[r²SCAN] Sr2AuIn5 in Cmcm: number of electrons in occupied 5d states per Au atom = 9.7, occupied Au 5d band centre relative to E_F = -4.61 eV, number of electrons in occupied 5s states per In atom = 1.2, occupied In 5s band centre relative to E_F = -5.58 eV, number of electrons in occupied 5p states per In atom = 2.3, occupied In 5p band centre relative to E_F = -2.82 eV
[r²SCAN] LaPdZn in Pnma, #62: number of electrons in occupied 5d states per La atom = 2.4, occupied La 5d band centre relative to E_F = -2.20 eV, number of electrons in occupied 4f states per La atom = 0.2, occupied La 4f band centre relative to E_F = -1.86 eV, number of electrons in occupied 4d states per Pd atom = 9.3, occupied Pd 4d band centre relative to E_F = -3.31 eV
[r²SCAN] La3In4Si in I4/mcm: number of electrons in occupied 5d states per La atom = 2.2, occupied La 5d band centre relative to E_F = -1.65 eV, number of electrons in occupied 4f states per La atom = 0.1, occupied La 4f band centre relative to E_F = -1.02 eV, number of electrons in occupied 5s states per In atom = 1.1, occupied In 5s band centre relative to E_F = -5.20 eV
[r²SCAN] Cr2As3 in C2/m: number of electrons in occupied 3d states per Cr atom = 5.0, occupied Cr 3d band centre relative to E_F = -2.14 eV, number of electrons in occupied 4s states per As atom = 1.7, occupied As 4s band centre relative to E_F = -10.88 eV, number of electrons in occupied 4p states per As atom = 3.5, occupied As 4p band centre relative to E_F = -3.06 eV
[r²SCAN] CrMo2V in P4/mmm, #123: number of electrons in occupied 3d states per V atom = 3.9, occupied V 3d band centre relative to E_F = -1.92 eV, number of electrons in occupied 4d states per Mo atom = 5.3, occupied Mo 4d band centre relative to E_F = -2.58 eV, number of electrons in occupied 3d states per Cr atom = 5.1, occupied Cr 3d band centre relative to E_F = -2.02 eV
[r²SCAN] Au2La2Si3 in Cmcm, #63: number of electrons in occupied 5d states per La atom = 2.3, occupied La 5d band centre relative to E_F = -2.88 eV, number of electrons in occupied 4f states per La atom = 0.2, occupied La 4f band centre relative to E_F = -2.30 eV, number of electrons in occupied 5d states per Au atom = 9.5, occupied Au 5d band centre relative to E_F = -5.35 eV
[r²SCAN] AlH6NaSr in F-43m, #216: number of electrons in occupied 3p states per Al atom = 2.4, aluminum 3p band centre (filled states only, valence band top at zero) = -3.36 eV, number of electrons in occupied 1s states per H atom = 1.4, hydrogen 1s band centre (filled states only, valence band top at zero) = -2.53 eV
[r²SCAN] Ag7Pt3 in Amm2, #38: number of electrons in occupied 5d states per Pt atom = 9.3, occupied Pt 5d band centre relative to E_F = -2.29 eV, number of electrons in occupied 4d states per Ag atom = 9.8, occupied Ag 4d band centre relative to E_F = -4.54 eV
[r²SCAN] As3AuBa2Pt4 in P-4m2, #115: number of electrons in occupied 5p states per Ba atom = 6.0, occupied Ba 5p band centre relative to E_F = -13.17 eV, number of electrons in occupied 5d states per Pt atom = 9.1, occupied Pt 5d band centre relative to E_F = -3.22 eV, number of electrons in occupied 5d states per Au atom = 9.7, occupied Au 5d band centre relative to E_F = -4.33 eV
[r²SCAN] Na3In(PO4)2 in P21/c: number of electrons in occupied 2p states per O atom = 5.1, oxygen 2p band centre (filled states only, valence band top at zero) = -2.48 eV
[r²SCAN] In2Mg6Zn in P-62m, #189: number of electrons in occupied 3d states per Zn atom = 10, occupied Zn 3d band centre relative to E_F = -7.59 eV, number of electrons in occupied 5s states per In atom = 1.6, occupied In 5s band centre relative to E_F = -5.65 eV, number of electrons in occupied 5p states per In atom = 3.5, occupied In 5p band centre relative to E_F = -2.55 eV
[r²SCAN] HfLiPd6 in P4/mmm, #123: number of electrons in occupied 5d states per Hf atom = 2.7, occupied Hf 5d band centre relative to E_F = -3.15 eV, number of electrons in occupied 4d states per Pd atom = 9.3, occupied Pd 4d band centre relative to E_F = -2.70 eV
[r2SCAN+rVV10] As2La4P in Cmcm, #63: number of electrons in occupied 5d states per La atom = 2.1, number of electrons in occupied 4f states per La atom = 0.1, occupied La 4f band centre relative to E_F = -2.02 eV, number of electrons in occupied 4s states per As atom = 1.4, occupied As 4s band centre relative to E_F = -10.47 eV, number of electrons in occupied 4p states per As atom = 3.6
[r2SCAN+rVV10] BiInSe2 in R3m, #160: number of electrons in occupied 6s states per Bi atom = 2.0, bismuth 6s band centre (filled states only, valence band top at zero) = -10.91 eV, number of electrons in occupied 6p states per Bi atom = 2.3, number of electrons in occupied 5s states per In atom = 1.8, indium 5s band centre (filled states only, valence band top at zero) = -3.66 eV, number of electrons in occupied 5p states per In atom = 1.1
[r²SCAN] Ag9SnZn2 in P4/mmm, #123: number of electrons in occupied 4d states per Ag atom = 9.9, occupied Ag 4d band centre relative to E_F = -5.04 eV, number of electrons in occupied 3d states per Zn atom = 10, occupied Zn 3d band centre relative to E_F = -7.72 eV, number of electrons in occupied 5s states per Sn atom = 1.7, occupied Sn 5s band centre relative to E_F = -7.43 eV
[r2SCAN+U] BiCoF6Na in P-31c, #163: number of electrons in occupied 2p states per F atom = 5.7, fluorine 2p band centre (filled states only, valence band top at zero) = -3.70 eV
[r2SCAN+U] CrO6TaY in P-31c, #163: number of electrons in occupied 2p states per O atom = 4.9, oxygen 2p band centre (filled states only, valence band top at zero) = -2.88 eV
[r2SCAN+rVV10] I2InNa in R3m, #160: number of electrons in occupied 5s states per In atom = 1.9, indium 5s band centre (filled states only, valence band top at zero) = -2.98 eV, number of electrons in occupied 5p states per In atom = 0.9, number of electrons in occupied 5p states per I atom = 5.5, iodine 5p band centre (filled states only, valence band top at zero) = -2.11 eV
[r2SCAN+rVV10] BrCs4IO in P21/m, #11: number of electrons in occupied 5p states per Cs atom = 5.9, cesium 5p band centre (filled states only, valence band top at zero) = -8.53 eV, number of electrons in occupied 2p states per O atom = 5.4, oxygen 2p band centre (filled states only, valence band top at zero) = -0.11 eV, number of electrons in occupied 5p states per I atom = 5.7, iodine 5p band centre (filled states only, valence band top at zero) = -2.56 eV
[r2SCAN+U+rVV10] CoAl2Cl8 (cobalt(II) tetrachloroaluminate) in C2/c, #15: number of electrons in occupied 3d states per Co atom = 7.2, cobalt 3d band centre (filled states only, valence band top at zero) = -2.93 eV, number of electrons in occupied 3p states per Al atom = 1.5, number of electrons in occupied 3p states per Cl atom = 5.5, chlorine 3p band centre (filled states only, valence band top at zero) = -1.76 eV
[r²SCAN] BaCuZn3 in Cmcm, #63: number of electrons in occupied 5p states per Ba atom = 6.0, occupied Ba 5p band centre relative to E_F = -13.88 eV, number of electrons in occupied 3d states per Cu atom = 9.8, occupied Cu 3d band centre relative to E_F = -3.15 eV, number of electrons in occupied 3d states per Zn atom = 10, occupied Zn 3d band centre relative to E_F = -7.47 eV
[r2SCAN+rVV10] C16Cl6F4 in P21/c, #14: number of electrons in occupied 2p states per C atom = 2.4, carbon 2p band centre (filled states only, valence band top at zero) = -5.88 eV, number of electrons in occupied 3p states per Cl atom = 5.0, chlorine 3p band centre (filled states only, valence band top at zero) = -3.73 eV, number of electrons in occupied 2p states per F atom = 5.1, fluorine 2p band centre (filled states only, valence band top at zero) = -6.71 eV
[r²SCAN] Ca2GePtSi2 in Fmmm, #69: number of electrons in occupied 3p states per Si atom = 3.3, occupied Si 3p band centre relative to E_F = -3.07 eV
[r2SCAN+rVV10] Ba3GeSe4 in Pmn21: number of electrons in occupied 5p states per Ba atom = 6.0, barium 5p band centre (filled states only, valence band top at zero) = -12.25 eV, number of electrons in occupied 4s states per Ge atom = 1.8, germanium 4s band centre (filled states only, valence band top at zero) = -6.25 eV, number of electrons in occupied 4p states per Ge atom = 2.0, number of electrons in occupied 4p states per Se atom = 5.2
[r2SCAN+U] FeO12Pu3Rb2 in C2/m, #12: number of electrons in occupied 4p states per Rb atom = 6.0, rubidium 4p band centre (filled states only, valence band top at zero) = -9.84 eV, number of electrons in occupied 3d states per Fe atom = 5.5, iron 3d band centre (filled states only, valence band top at zero) = -6.11 eV, number of electrons in occupied 6d states per Pu atom = 1.6, plutonium 6d band centre (filled states only, valence band top at zero) = -3.67 eV
[r2SCAN+rVV10] Cs3PmS6Tm2 in C2/m, #12: number of electrons in occupied 5p states per Cs atom = 5.9, cesium 5p band centre (filled states only, valence band top at zero) = -8.02 eV, number of electrons in occupied 5d states per Pm atom = 1.8, number of electrons in occupied 5d states per Tm atom = 1.8, number of electrons in occupied 3p states per S atom = 4.9, sulfur 3p band centre (filled states only, valence band top at zero) = -1.39 eV
[r2SCAN+rVV10] Br5InPbSn in C2/c, #15: number of electrons in occupied 6s states per Pb atom = 2.0, lead 6s band centre (filled states only, valence band top at zero) = -7.18 eV, number of electrons in occupied 6p states per Pb atom = 1.4, number of electrons in occupied 5s states per In atom = 2.0, indium 5s band centre (filled states only, valence band top at zero) = -2.26 eV, number of electrons in occupied 5p states per In atom = 0.8
[r²SCAN] Lu2NiSn6 in Cmmm, #65: number of electrons in occupied 5d states per Lu atom = 2.3, occupied Lu 5d band centre relative to E_F = -2.56 eV, number of electrons in occupied 4f states per Lu atom = 14, occupied Lu 4f band centre relative to E_F = -5.39 eV, number of electrons in occupied 3d states per Ni atom = 8.9, occupied Ni 3d band centre relative to E_F = -2.16 eV
[r2SCAN+rVV10] CeIn2PuSe4 in P2/m, #10: number of electrons in occupied 6d states per Pu atom = 2.0, number of electrons in occupied 5f states per Pu atom = 5.3, plutonium 5f band centre (filled states only, valence band top at zero) = -1.08 eV, number of electrons in occupied 4p states per Se atom = 4.5, selenium 4p band centre (filled states only, valence band top at zero) = -2.98 eV
[r²SCAN] La3Ni7Pd2 in R-3m, #166: number of electrons in occupied 5d states per La atom = 2.5, occupied La 5d band centre relative to E_F = -2.79 eV, number of electrons in occupied 4f states per La atom = 0.3, occupied La 4f band centre relative to E_F = -1.88 eV, number of electrons in occupied 3d states per Ni atom = 8.9, occupied Ni 3d band centre relative to E_F = -1.67 eV
[r2SCAN+rVV10] C16H13ClO2 in P21, #4: number of electrons in occupied 2p states per C atom = 2.8, carbon 2p band centre (filled states only, valence band top at zero) = -5.07 eV, number of electrons in occupied 1s states per H atom = 0.7, hydrogen 1s band centre (filled states only, valence band top at zero) = -5.91 eV, number of electrons in occupied 2p states per O atom = 4.4, oxygen 2p band centre (filled states only, valence band top at zero) = -3.83 eV
[r2SCAN+rVV10] BaCuNiSr in R3m, #160: number of electrons in occupied 5p states per Ba atom = 6.0, occupied Ba 5p band centre relative to E_F = -14.04 eV, number of electrons in occupied 3d states per Ni atom = 9.1, occupied Ni 3d band centre relative to E_F = -1.34 eV, number of electrons in occupied 3d states per Cu atom = 9.8, occupied Cu 3d band centre relative to E_F = -3.10 eV